DFT results

| Compound | Case | Method | Remark | 200 K lattice thermal conductivity [W/(m K)] | 400 K lattice thermal conductivity [W/(m K)] | 600 K lattice thermal conductivity [W/(m K)] |
|---|---|---|---|---|---|---|
| beta-Si3N4 | Sn_Si center, neutral defects, 1 × 10²⁰ cm⁻³, directionally averaged | PBEsol (partly with r2SCAN force constants) + T-matrix and Boltzmann transport | the same calculation in r2SCAN missed its lab check; may not be converged in the phonon mesh; this method makes the pure crystal's conductivity far too high | 75.7 | 47.6 | 35.3 |
| GaN | Si_i center, q = +4, defect density 1×10²⁰ cm⁻³, without phonon-carrier scattering, orientational average | r2SCAN + T-matrix and Boltzmann transport | this method missed its lab check on dopants that give free carriers; the defect's scattering is probably a little low | 118 | 62.1 | 45.6 |